Computed values

At the PBEsol level, rhombohedral Cd2SeTe (space group R-3m, No. 166) shows a mean atomic volume of 24.4 Å³/atom.